First-principles data

Task: estimate the r2SCAN on HSE06 geometries result for Mg on Si's site in diamond cubic Si (Fd-3m) (charge 0, spin 1, about C3v symmetry, nucleus: Si with 4 Si at 2.34 to 2.36 Å, 3.69 Å from the atom with the most spin, mean of 3 alike) (remark: the isotropic part lacks core polarization).
Answer: isotropic part of the ²⁹Si hyperfine tensor -7.03 MHz and silicon-29 dipolar hyperfine coupling constant (A∥ − A_iso)/2 -1.92 MHz

Q: What does RPBE//rev-vdW-DF2 give for the reaction Mo(NH2)I4* → Mo(NH)I4* + H* on Mo/N-terminated β-Mo2N(001)?
A: The reaction barrier measured from the adsorbed reactant is 1.25 eV.

Task: estimate the ωB97M-V/SMD//B3LYP-D4 result for the aqueous cleavage of the Si-H bond of SiH(GeH3)2-H (a cluster model of SiGe) by water (3 further explicit waters, in pure water, direct path with no adduct) (remark: this method missed its lab check).
Answer: Gibbs energy change ΔG for forming the prereaction complex from the separated reactants at 25 °C 19.3 kJ/mol, ΔG(separated reactants → TS) at 25 °C for Si–H rupture accompanied by Si–O formation and 4 H transfers 132.7 kJ/mol and G_rel of the product complex (25 °C, reference: infinitely separated reactants) -29.4 kJ/mol

Q: What does transition-state theory on optB88-vdW//r2SCAN+rVV10 give for the reaction Hf(OtBu)4 → C16H35HfO4* + H* (by C-H scission; Hf(OtBu)4 = tetrakis(tert-butoxo)hafnium) at a full inhibitor layer of acetic acid (bound by AcOH → C2H3O2* + ½ H2; 7.4 per nm²) on bare W(110) surface (1.48 nm² supercell, gas pressure 10 Pa) (remark: not checked against measurements; from a constrained structure, not a true saddle; the inhibitors move aside, over an unknown barrier; with estimated vibrations)?
A: The Arrhenius parameter E_a for the rate constant from the adsorbed state at 250 °C is 5.35 eV, the log10[k(250 °C)/s⁻¹] for the adsorbed precursor state reacting is -41.8 and the log10 of the reactive sticking coefficient at 250 °C is -53.9.